Task: estimate the r2SCAN+rVV10 result for C10H10Br2Cl4CuN2 (space group P-1).
Answer: magnetic moment per atom 0.0 μ_B/atom

Task: estimate the r2SCAN+U result for MgV2O2F6 (space group C2).
Answer: magnetic moment per atom 0.2 μ_B/atom

Q: What does r2SCAN meta-GGA give for intermetallic NbNi9Ga2 (space group P4/mmm)?
A: The magnetic moment per atom is 0.1 μ_B/atom.

Task: estimate the r2SCAN meta-GGA result for Sr2RhTiO6 (space group Fm-3m).
Answer: magnetic moment per atom 0.1 μ_B/atom

Task: estimate the r2SCAN meta-GGA result for K3MnN3 (potassium manganese nitride) (space group C2/m).
Answer: magnetic moment per atom 0.0 μ_B/atom

Q: What does r2SCAN meta-GGA give for intermetallic Y2Co2Ag (space group P4/mbm)?
A: The magnetic moment per atom is 0.4 μ_B/atom.

Task: estimate the r2SCAN meta-GGA result for NaCd(CO3)2 (space group C2/c).
Answer: magnetic moment per atom 0.1 μ_B/atom

Q: What does r2SCAN meta-GGA give for Fe3Sn7 (space group Im-3m)?
A: The magnetic moment per atom is 0.0 μ_B/atom.